{"formula": "Ti2N", "sg": "P42/mnm", "case": "dissolved Mn, rich limits set by the pure elements or spontaneous vacancies, ignoring other compounds", "xc": "PBEsol on r²SCAN geometries", "remark": "the same calculation in r2SCAN missed its lab check", "equilibrium activation energy of diffusion by Ti vacancies, from its most stable site (Ti-rich) [eV]": 6.06, "equilibrium activation energy of diffusion by Ti vacancies, from its most stable site (N-rich) [eV]": 3.86}